- calcium bromide (CaBr2) (#166): HSE06+D3(BJ) theoretical direct gap Eg,dir 5.842 eV
- magnesium lanthanum titanium oxide (MgLa2TiO6) (#12): DFT-HSE06 theoretical direct gap Eg,dir 4.999 eV
- rubidium magnesium indium chloride (RbMgInCl6) (#149), constrained to the RbMgBiCl6 lattice: DFT-HSE06 theoretical direct gap Eg,dir 5.139 eV
- barium lead tungsten oxide (BaPbWO6) (#149): HISS theoretical direct gap Eg,dir 3.323 eV
- LaCO3F (#189), +2.4% shear deformation between [0001] and [11-20]: r²SCAN+D4 theoretical direct gap Eg,dir 4.926 eV
- CsMgN3O6 (#146): DFT-HSE06 theoretical direct gap Eg,dir 4.742 eV
- beta-Bi2Ti4O11: DD-r²SCANH theoretical direct gap Eg,dir 4.338 eV
- NaZnAsO4 (I-4): DFT (LDA) theoretical direct gap Eg,dir 3.289 eV